Pb₂Ti₂P₃F₃ in P2/m, monoclinic was studied in DFT-LDA, where its density of states within about 0.4 eV of the Fermi energy equals 0.473 states/eV per atom.
The (11-20) surface of TiW2CN2 in P-6m2 (4.3 Å film) was studied in DFT (PBEsol), where its density of states within about 0.2 eV of the Fermi energy equals 0.766 states/eV per atom.
Within LAK, neutral antisite scandium on the tantalum sublattice in scandium tantalate in Cmmm, orthorhombic (cell size N_atoms = 24) (remark: doubtful: the moment doesn't fit the electron count, so bands are partly filled on this k-mesh) is found to have a total spin moment per cell of 1.281 μ_B and a largest atomic spin magnetic moment of 0.229 μ_B.
Within HSE06@PBE, a free-standing 2D crystal of Bi₂Te₂S in R3m, rhombohedral (1-layer-thick film) (remark: doubtful) is found to have a CBM depth below vacuum of 3.86 eV.
Within DFT (r2SCAN), a substitutional lead impurity in bct tin in I4/mmm, tetragonal (doped with 12.5% lead) is found to have a density of states within about 0.4 eV of the Fermi energy of 0.530 states/eV per atom.
A sheet of SnSSe in P63mc (1 layer) was studied in PET-MAD-S 1.6+D3(BJ) (machine-learned potential), where its cleavage energy equals 0.30 J/m².
A neutral Y vacancy (next to 6 Mg and 6 Y) in MgY2 in R32 (24-atom cell) was studied in DFT (PBEsol), where its average outward breathing displacement of the defect's nearest neighbours equals 0.013 Å and its maximum host-atom displacement equals 0.106 Å.
ZnAlGaSe₄ in I4̄, tetragonal was studied in DFT (r2SCAN), where its average ε∞ equals 6.145 and its directionally averaged long-wavelength refractive index equals 2.479.
A tin-on-antimony substitution (next to 1 Ga and 3 In) in InGaSb₂ in P3m1, trigonal (doped with 12.5% tin) was studied in RPBE, where its calculated ε(lowest unoccupied) − ε(highest occupied) equals 0.000 eV.
A (100)-oriented surface of AlSc₄N₅ in I4/m, tetragonal (thickness t = 3.5 Å) was studied in DFT (PBEsol), where its mean nearest-neighbour distance equals 2.040 Å, its film thickness (nucleus to nucleus) equals 3.083 Å and its minimum distance between any two atoms equals 1.950 Å.
Within PBE+D3, the (100) surface of AlNO4 in P21 (11.6 Å film) is found to have a calculated E_gap of 1.87 eV.
Ga₄Al₂P₃N₃ in C222, orthorhombic was studied in DFT (PBEsol) (remark: doubtful), where its average ε∞ equals 9.002 and its directionally averaged long-wavelength refractive index equals 3.000.
Sb substituting for Si (site 2 of 2) in alpha-Si3N4 in P31c (1 in 12) was studied in DFT (PBE), where its total spin moment per cell equals 0.999 μ_B and its largest atomic spin magnetic moment equals 0.217 μ_B.
Within DFT (r2SCAN), a tin-on-germanium substitution (next to 6 Pd and 3 Ti) in TiPdGe in P6̄2m, hexagonal (1 in every 9 substituted) is found to have a unit-cell edge length a of 6.627 Å, a c-axis lattice parameter of 3.763 Å, an average bond length at the dopant site (9 nearest neighbors) of 2.704 Å and a relative change in volume per atom of 2.119 %.
In₅Ga₃Al₂As₁₀ in Pm, monoclinic was studied in DFT (PBE), where its volume equals 26.6 Å³ per atom.
Within DFT-LDA, an antimony-on-silicon substitution (site 2 of 3) in SnSi₃C₄ in P3m1, trigonal (1 in every 12 substituted) (remark: doubtful: it includes the strain energy of another functional's geometry) is found to have a substitutional energy of 4.24 eV.
Within DFT (PBEsol), a (010)-oriented surface of copper dialuminide in Cmmm, orthorhombic (thickness t = 11.6 Å) is found to have a density of states within about 0.2 eV of the Fermi energy of 0.369 states/eV per atom.
The neutral copper self-interstitial in CaCu5-type LaCu₅ in P6/mmm, hexagonal (cell size N_atoms = 36) was studied in DFT (r2SCAN), where its maximum host-atom displacement equals 0.921 Å.
The neutral titanium self-interstitial in zirconium titanate in Pmc2₁, orthorhombic (24-atom supercell, elemental reference states) was studied in DFT (r2SCAN) (remark: doubtful: it includes the strain energy of another functional's geometry), where its energy of formation equals 0.20 eV.
Within DFT (PBE), a (001) film of Au (about 10 Å thick, with Cu for the outermost Au) is found to have a mean nearest-neighbour distance of 2.704 Å, a geometric thickness (center to center of the outermost atoms) of 7.546 Å and a substituent–host NN distance in the slab of 2.646 Å.
Within DFT (PBEsol), LiTbPb in F-43m (remark: doubtful) is found to have a density of states within about 0.4 eV of the Fermi energy of 1.987 states/eV per atom and a spin polarization near the Fermi level of -85.81 %.
The (11-20) surface of TaSiC2 in R3m (6.4 Å film) was studied in DFT (PBE), where its CBM depth below vacuum equals 4.06 eV.
As measured, the (110) surface of InP (F-43m) has an ionisation energy of 5.69 eV ((110) face, photothreshold). A (110)-oriented surface of zinc-blende indium phosphide (thickness t = 4.2 Å) was studied in DFT (PBEsol), where its ionisation energy equals 5.40 eV.
A (010)-oriented surface of HfZrSi₂ in Pmc2₁, orthorhombic (thickness t = 5.2 Å) was studied in DFT (r2SCAN), where its WF equals 4.00 eV.